Calculated properties

[LC-ωPBE-D3(BJ)/SMD//B3LYP-D4] reaction GeH2(GeH3)-GeH3 + OH⁻ (Ge-Ge cleavage, aqueous, Ge cluster model), 1 M etchant, +6 explicit H2O, direct reaction, no adduct formed (remark: this method missed its lab check; the change with temperature is unreliable; ωB97M-V's barriers for Ge and SiGe are far above those from measured etch rates): common logarithm of the transition-state theory (TST) rate per bond per second in 1 molar etchant at 80 °C = -5.9
[r2SCAN-D4/SMD//B3LYP-D4] the aqueous cleavage of the Si-O bond of Si(OH)3-OGe(OH)3 (a cluster model of SiGe's oxide) by H3PO4 with H3O⁺, 3 further explicit waters, etchant at 1 mol/L, its parts already together, associative path (remark: this method missed its lab check; the change with temperature is unreliable): log10 k (Eyring, per bond, k in s⁻¹, 80 °C, 1 M preassociated etchant) = 2.7, log10 k (Eyring, per bond, k in s⁻¹, 160 °C, 1 M preassociated etchant) = 2.4
[ωB97M-V/C-PCM//B3LYP-D4] the aqueous cleavage of the Si-Ge bond of SiH(GeH3)(OH)-GeH3 (a cluster model of SiGe) by OH⁻ with N(CH3)4⁺, 3 further explicit waters, etchant at 1 mol/L, its parts already together, associative path (remark: this method missed its lab check; the change with temperature is unreliable; ωB97M-V's barriers for Ge and SiGe are far above those from measured etch rates): log10 k (Eyring, per bond, k in s⁻¹, 80 °C, 1 M preassociated etchant) = 5.5
[PBE0-D3(BJ)/SMD//B3LYP-D4] aqueous cleavage of the Si-O bond of Si-OH at a corner of the cube Si8O12, whose other corners bear H (a cluster model of SiO2) by OH⁻, 3 added explicit waters, c(etchant) = 1 mol/L, along the associative path (remark: this method missed its lab check; the change with temperature is unreliable): common logarithm of the transition-state theory (TST) rate per bond per second in 1 molar etchant at 80 °C = 2.5
[r2SCAN-D4/SMD//B3LYP-D4] aqueous-phase hydrolysis of the Ta-O linkage by H3O⁺ in the TaO(OH)2-OTaO(OH)2 cluster representing Ta2O5, reactants plus 6 explicit H2O, etchant conc. 1 M, hydrolysis route (remark: this method missed its lab check; the change with temperature is unreliable; the metal has fewer neighbors than in many solids, so may react far more easily than its film; the metal may hold too few waters; ωB97M-V's barriers on metals are below measured ones; forms with a further bridge, which can be much lower, were left out): common logarithm of the transition-state theory (TST) rate per bond per second in 1 molar etchant at 80 °C = 3.2, common logarithm of the transition-state theory (TST) rate per bond per second in 1 molar etchant at 160 °C = 5.0
[PBE0-D3(BJ)/SMD//B3LYP-D4] cleavage of the Si-N bond in SiF3-N(SiH3)2 (Si3N4 cluster model) by aqueous F⁻ in the presence of NH4⁺, 1 M pre-complexed etchant, +3 explicit H2O, associative route (remark: this method missed its lab check; the change with temperature is unreliable; ωB97M-V's Si-N barriers are far below those from measured etch rates): log10 k (Eyring, per bond, k in s⁻¹, 80 °C, 1 M preassociated etchant) = 6.9
[DLPNO-CCSD(T)/CBS//B3LYP-D4 plus ωB97M-V/SMD solvation] the aqueous oxidation of the Si-Si bond of Si(SiH3)(OH)2-SiH3 (a cluster model of silicon) by HOCl, 3 further explicit waters, etchant at 1 mol/L, one-step oxidation (remark: this method missed its lab check; the change with temperature is unreliable; only the oxidant's O transfer was searched, and its Cl transfer may be much faster): common logarithm of the transition-state theory (TST) rate per bond per second in 1 molar etchant at 80 °C = -1.3
[r2SCAN-D4/SMD//B3LYP-D4] cleavage of the Si–Ge bond by aqueous HF2⁻ in the Si(GeH3)(OH)2-GeH3 cluster model of SiGe, A-type (associative) path, +1 explicit H2O, 1 M etchant (remark: this method missed its lab check; the change with temperature is unreliable; with so few waters the barrier may be far off; ωB97M-V's barriers for Ge and SiGe are far above those from measured etch rates): common logarithm of the transition-state theory (TST) rate per bond per second in 1 molar etchant at 80 °C = 5.0
[r2SCAN-D4/SMD//B3LYP-D4] the aqueous oxidation of the Si-Si bond of SiHF-Si on an edge of a ten-atom cage cut from silicon and capped with H, as on a (100) face (a cluster model of silicon) by H2O2 with F⁻, 3 further explicit waters, etchant at 1 mol/L, its parts already together, multistep oxidation (remark: this method missed its lab check; the change with temperature is unreliable; B3LYP-D4 and ωB97M-V disagree, so the saddle may be misplaced): log10 k (Eyring, per bond, k in s⁻¹, 80 °C, 1 M preassociated etchant) = 6.1
[LC-ωPBE-D3(BJ)/SMD//B3LYP-D4] the aqueous cleavage of the Si-O bond of Si(OH)F2-OSi(OH)3 (a cluster model of SiO2) by F⁻ with NH4⁺, 3 further explicit waters, etchant at 1 mol/L, its parts already together, associative path (remark: this method missed its lab check; the change with temperature is unreliable): log10 k (Eyring, per bond, k in s⁻¹, 80 °C, 1 M preassociated etchant) = 3.5
[LC-ωPBE-D3(BJ)/SMD//B3LYP-D4] oxidation of the Ge-Ge bond of cluster-model germanium, GeH(OH)2-GeH3, by H2O2 with added NH3 in water, multi-step oxidation pathway, 3 extra explicit waters, 1 mol L⁻¹ pre-associated etchant (remark: this method missed its lab check; the change with temperature is unreliable; ωB97M-V's barriers for Ge and SiGe are far above those from measured etch rates): log10 k (Eyring, per bond, k in s⁻¹, 80 °C, 1 M preassociated etchant) = -9.0
[r2SCAN-D4/SMD//B3LYP-D4] HF-induced splitting of the Si–N bond in a water-solvated silicon nitride cluster (Si(NH2)3-NH2), 2 added explicit waters, c(etchant) = 1 mol/L, along the associative path (remark: this method missed its lab check; the change with temperature is unreliable; ωB97M-V's Si-N barriers are far below those from measured etch rates): common logarithm of the transition-state theory (TST) rate per bond per second in 1 molar etchant at 80 °C = 10.4